Calculated properties

Si (silicon), Ge_Si-V_Si pair, charge -1, spin 3/2, about C3v symmetry, nucleus: Si with 3 Si at 2.35 to 2.37 Å and 1 Ge at 2.44 Å, 4.37 Å from the atom with the most spin, mean of 3 alike; PBEsol on HSE06 geometries (remark: the ground state is unsure); net spin on the atom (in its Voronoi cell): 0.066 electrons